{"compound": "CaMgIn", "space_group": "P4/nmm", "system": "(100) surface, 17.8 Å film", "method": "LDA", "remark": "doubtful", "density of electronic states g(E) within roughly 0.2 eV on either side of the Fermi level [states/eV per atom]": 0.561}
{"compound": "FeCo3Ga2", "space_group": "P4/mmm", "system": "(101) surface, 8.1 Å film", "method": "PBEsol", "computed electronic band gap [eV]": 0.00}
{"compound": "Mg₃ZrIr₄", "space_group": "P4/mmm", "system": "Ru_Ir defect, site fraction 1/16", "method": "MS-B86bl", "remark": "doubtful: it includes the strain energy of another functional's geometry", "energy of substitution [eV]": 1.01}
{"compound": "Sn4As3S", "space_group": "Cmmm", "system": "neutral Sn-on-As antisite (site 1 of 2), 32-atom cell, from the pure elements", "method": "LDA", "remark": "doubtful: it includes the strain energy of another functional's geometry", "ΔEf [eV]": 0.65}
{"compound": "YPd₃Au₄", "space_group": "I4/mmm", "method": "HSE06", "computed electronic band gap [eV]": 0.00}
{"compound": "GeI2", "space_group": "P63mc", "system": "Au substituting for Ge, 1 in 8", "method": "r2SCAN+rVV10", "net spin magnetization integrated over the cell [μ_B]": 1, "maximum spin magnetic moment on a single atom [μ_B]": 0.282}
{"compound": "YNi5B2", "space_group": "Immm", "system": "neutral B vacancy, 32-atom cell", "method": "r2SCAN", "density of electronic states g(E) within roughly 0.4 eV on either side of the Fermi level [states/eV per atom]": 0.558}
{"compound": "HfFeP", "space_group": "Pnma", "system": "(100) surface, 15.5 Å thin film", "method": "r2SCAN", "WF [eV]": 4.81}